Q: What does Stillinger-Weber (force field) give for HgZn4S2Te3 (space group R3m)?
A: The VRH shear modulus G is 27.94 GPa, the Young's modulus (Voigt–Reuss–Hill average) is 75.09 GPa, the C11 is 134.5 GPa, the C12 is 69.60 GPa, the C13 is 53.27 GPa and the C33 is 108.0 GPa.

Task: estimate the HISS result for orthorhombic CoPd5Cu6Sn4 (space group Fmmm).
Answer: D(E) averaged from about 0.4 eV below to about 0.4 eV above E_F 0.277 states/eV per atom, near-E_F spin polarization 1.87 % and highest spin moment of any atom 1.943 μB

Q: What does r²SCAN give for a neutral N vacancy in orthorhombic Zr3N2 (space group Immm) (35-atom cell)?
A: The mean outward relaxation of the nearest neighbours around the defect is 0.052 Å and the maximum atomic displacement in the host lattice is 0.076 Å.

Q: What does SOGGA give for the (110) surface of NaCdSbS3 (space group C2/c) (8.5 Å film)?
A: The electron affinity χ is 4.2 eV.